Computed values

Task: estimate the r2SCAN shifted to the HSE06 gap with spin–orbit coupling result for PbTl3K3Br8 in R-3m, #166.
Answer: n(E ⊥ c) at 589 nm 1.98 and refractive index for 589 nm light polarised parallel to the c-axis 2.01